Computed values

r2SCAN predicts that Rh7Pd in Fm-3m has a field gradient Vzz (Pd) of 0.00 ×10²¹ V/m². r2SCAN gives NdRu2P2 in I4/mmm a field gradient Vzz (Ru) of 2.29 ×10²¹ V/m², a field gradient's asymmetry (Ru) of 0.00, a quadrupole coupling size (Ru) of 25.5 MHz, a highest NQR line (Ru) of 7.64 MHz, a field gradient Vzz (P) of 2.35 ×10²¹ V/m² and a field gradient's asymmetry (P) of 0.00.